Calculated properties

one Br atom on free-standing graphene with a divacancy rebuilt as three pentagons and three heptagons, at the penetration transition state
functional: RPBE-D3(0) on r2SCAN+rVV10 geometries
remark: bonds of the sheet break open
total spin magnetic moment: 0.17 μB

amorphous In-Ga-Zn oxide (In:Ga:Zn = 1:3:6), O atom (bonded to 2 Ga and 1 Zn; 3.80 Å from the defect) at an O vacancy holding one H (charge -1; as H on metal; the missing O was bonded to 1 In, 1 Ga and 2 Zn; nearest metals Zn at 1.9 Å, Zn at 2.0 Å, Ga at 2.0 Å, In at 2.2 Å and Zn at 2.8 Å)
functional: LAK on r2SCAN geometries
remark: such values missed their lab check; a learned potential made the glass; it may ionize in a larger cell; metals trap two of the electrons, and in HSE06 such forms are almost never as stable as charge +1
¹⁷O quadrupole coupling constant (C_Q): 4.54 MHz